crystal; case; method; result
gaseous Fe(C10H14O2)(CO)3 (C10H14O2 has SMILES CCCC(=O)OC1=CC=CCC1); from the crystal with space group P21/c, 4 formula units per primitive cell; rev-vdW-DF2; "dipole moment 4.25 D; lowest harmonic wavenumber 32 cm-1; mean Fe-C bond length 1.949 Å"
gaseous Re(Me)4O; from the crystal with space group C2/c, 2 formula units per primitive cell; rev-vdW-DF2; "dipole moment 2.11 D; mean Re-O bond length 1.708 Å; mean Re-C bond length 2.124 Å"